Simulation summary

Q: What does GGA-PBEsol give for Sr substituting for Ba in BaPtGa2 (space group R-3m) (1 in 8)?
A: The density of states N(E) averaged over approximately EF ± 0.4 eV is 0.669 states/eV per atom.